Simulation summary

tetragonal RbAgO (P4/nmm) by PBEsol (remark: doubtful) -> hole eff. mass (directional harmonic avg.) 2.806 m₀
ScSnGeSbSe5 (P3m1), -1% biaxial strain in the (0001) plane by rVV10 -> hole eff. mass (directional harmonic avg.) 0.457 m₀, strain energy 1.515 meV atom⁻¹, average in-plane stress (tensile positive) -0.941 GPa
ZnSe (R3m), +0.5% biaxial strain in the (0001) plane by PBEsol -> hole eff. mass (directional harmonic avg.) 0.230 m₀, strain energy 0.362 meV atom⁻¹, average in-plane stress (tensile positive) 0.648 GPa [measured: unstrained ZnSe (F-43m): hole mass = 0.6 m_e (density-of-states)]
tetragonal Pb2ZrSnO6 (P4/mmm), at 16 GPa by PBEsol -> hole eff. mass (directional harmonic avg.) 0.445 m₀
ZnSiO3 (Ibam), +2.4% uniaxial strain along [001], other dimensions held by PBE -> hole eff. mass (directional harmonic avg.) 1.671 m₀, uniaxial stress σ (positive in tension) 6.720 GPa
monoclinic SiO2 (C2) by PBE (remark: doubtful) -> hole eff. mass (directional harmonic avg.) 4.787 m₀
monoclinic ordered Zr0.25Ti0.75O2 (Cm), at 5 GPa by GFN1-xTB (tight binding) (remark: doubtful) -> hole eff. mass (directional harmonic avg.) 3.267 m₀
Mg5STe4 (R3m) by LDA -> hole eff. mass (directional harmonic avg.) 0.463 m₀
orthorhombic Ga2AlAs3 (Imm2), +4.5% biaxial strain in the (001) plane by GLLB-SC -> hole eff. mass (directional harmonic avg.) 0.115 m₀
MgCd2Se3 (P21) by mBJ -> hole eff. mass (directional harmonic avg.) 0.594 m₀
cubic AgNbO3, on the lattice of NaNbO3 by PBE -> hole eff. mass (directional harmonic avg.) 1.620 m₀
monoclinic ordered Hf0.75Zr0.25O2 (P2/m) by r2SCAN -> hole eff. mass (directional harmonic avg.) 1.932 m₀
orthorhombic Pb3SnTi2O9 (Pmm2) by PBE (remark: doubtful) -> hole eff. mass (directional harmonic avg.) 0.656 m₀
monoclinic ordered Cd0.75Zn0.25S (Pm), -1% biaxial strain in the (001) plane by PBEsol -> hole eff. mass (directional harmonic avg.) 0.316 m₀, strain energy 1.877 meV atom⁻¹, average in-plane stress (tensile positive) -1.106 GPa
monoclinic Ga8Te3Se3S2 (Cm) by PBE+D3 -> hole eff. mass (directional harmonic avg.) 0.214 m₀
PbF2 (Fm-3m), +2.4% biaxial strain in the (001) plane, other dimensions held by WC+SOC (remark: doubtful) -> hole eff. mass (directional harmonic avg.) 5.418 m₀
orthorhombic Si2CO6 (C222) by PBE (remark: doubtful) -> hole eff. mass (directional harmonic avg.) 2.478 m₀
monoclinic Li2ZrO3, -0.5% biaxial strain in the (001) plane by PBE (remark: doubtful) -> hole eff. mass (directional harmonic avg.) 1.484 m₀
antifluorite Mg2Ge (Fm-3m), at 1 GPa by GLLB-SC -> hole eff. mass (directional harmonic avg.) 0.216 m₀ [measured: Mg2Ge (Fm-3m) at ambient pressure: hole mass = 0.31 m_e]
BiScSe2Te (R3m) by GLLB-SC -> hole eff. mass (directional harmonic avg.) 0.716 m₀
AgP2BiSe6, sheet, +1.5% biaxial strain in its plane by revPBE+D3(BJ) -> hole eff. mass (directional harmonic avg.) 0.720 m₀
Mo4Se7Te (Pm), +1.5% biaxial strain in the (001) plane by r2SCAN+rVV10 -> hole eff. mass (directional harmonic avg.) 0.828 m₀
orthorhombic ordered Cd0.5Hg0.5S (Pmn21) by PBEsol (remark: doubtful: the gap is so narrow that the bands may be inverted) -> hole eff. mass (directional harmonic avg.) 0.091 m₀
tetragonal Sr3HfTi2O9 (P4/mmm) by LDA -> hole eff. mass (directional harmonic avg.) 1.429 m₀